(010)-oriented Cu₂MgSiSe₃Te surface (Cm), d_slab = 12.2 Å
functional: optPBE-vdW
remark: doubtful: it includes the strain energy of another functional's geometry
surface energy: 0.6 J/m²

Rh₂O₃(II), (010) slab, d_slab = 10.3 Å
functional: vdW-DF2
remark: doubtful: it includes the strain energy of another functional's geometry
surface energy: 1.6 J/m²